First-principles data

TaTiCN (11-20) (R3m, No. 160), 7.7 Å film | PBE (remark: doubtful: it includes the strain energy of another functional's geometry) | γ_surf 3.08 J/m²
trirutile magnesium tantalate (0 0 1), 4.6 Å film | PBE0@PBE | E_vac − E_VBM 8.99 eV
GST (Cm, No. 8), neutral Sb-site vacancy (site 1 of 2), 36-atom cell, from the pure elements | r2SCAN+rVV10 (remark: doubtful: it includes the strain energy of another functional's geometry) | E_form 1.27 eV
B2 RuZr (1 1 0) (Pm-3m, No. 221), 18.3 Å film | PBEsol | density of electronic states g(E) within roughly 0.2 eV on either side of the Fermi level 0.524 states/eV per atom
silver aluminum telluride (R-3m, No. 166), neutral Li interstitial, 28-atom cell | RPBE (remark: doubtful) | density of electronic states g(E) within roughly 0.4 eV on either side of the Fermi level 0.229 states/eV per atom
HfPtS2Te2 (Pm), sheet, 2 layers | PBEsol (remark: doubtful) | work function Φ 5.40 eV
InAlSb2 (P3m1), (11-20) surface, 6.7 Å film | LDA | calculated direct gap Eg,dir 0.908 eV
FeCuSrO₃ (0 1 0) (Amm2, No. 38), 7.9 Å film | MACE-MPA-0 (machine-learned potential) | γ_surf 0.75 J/m²